SiGe (R-3m), +3% biaxial strain in the (11-20) plane, other dimensions held | r2SCAN | strain-induced change in total energy: 23.98 meV/atom | half-trace of the in-plane stress tensor (compression negative): 5.595 GPa
chalcopyrite zinc tin diphosphide (I-42d), +1.6% biaxial strain in the (100) plane | PBEsol+D3(BJ) | calculated min. direct gap: 0.607 eV; vs experiment: unstrained ZnSnP2 (I-42d): band gap = 1.45 eV (298 K)
HfWGa4 (F-43m) | r2SCAN | average volume per atom: 15.6 A^3/atom
Ge5Si3 (R3m), -1.2% uniaxial strain along [11-20] | SCAN+rVV10 | calculated min. direct gap: 0.876 eV
Mg2Cd2Se2TeS (P1) | r2SCAN | relative permittivity ε_r (electronic contribution, averaged over directions): 5.277 | directionally averaged long-wavelength refractive index: 2.297
BaCa2Ag (P4/mmm) | LDA | density of electronic states g(E) within roughly 0.2 eV on either side of the Fermi level: 1.148 states/eV per atom | mean magnitude of the group velocity on the Fermi surface: 2.743 10⁵ m/s
Y3Sc2InN6 (C2/m), +3.6% uniaxial strain along [010], other dimensions held | r2SCAN | average nearest-neighbor distance: 2.298 Å | shortest Sc–X distance (X in the first shell): 2.227 Å | d_max from Sc to its first coordination shell: 2.467 Å
Zn2STe (R3m), +3% biaxial strain in the (10-10) plane, other dimensions held | r2SCAN | average nearest-neighbor distance: 2.452 Å | shortest Zn–X distance (X in the first shell): 2.372 Å | d_max from Zn to its first coordination shell: 2.703 Å
Pd5Pb (C2/m) | r2SCAN | E_form: -0.22 eV/atom
PbTiAlSnO6 (Pm) | r2SCAN | density of electronic states g(E) within roughly 0.4 eV on either side of the Fermi level: 0.203 states/eV per atom
Li3TaO4 (trilithium tantalate) (C2/m), -1% biaxial strain in the (001) plane | r2SCAN | strain-induced change in total energy: 1.369 meV/atom | half-trace of the in-plane stress tensor (compression negative): -2.418 GPa
AlB3N3Sb (Cm) | vdW-DF2 | density of electronic states g(E) within roughly 0.2 eV on either side of the Fermi level: 0.101 states/eV per atom
Pt3ZnO6 (Cmmm) | r2SCAN+rVV10 (remark: doubtful: it includes the strain energy of another functional's geometry) | E_form: -0.89 eV/atom
YAu2Al3 (P6/mmm) | r2SCAN+SOC | average volume per atom: 18.5 A^3/atom
Na2MgSiSe4 (I-42m) | PBEsol+D4 | bulk modulus B_0: 33 GPa
Ti3ZnO (P6_3/mmc) | LDA | E_form: -1.30 eV/atom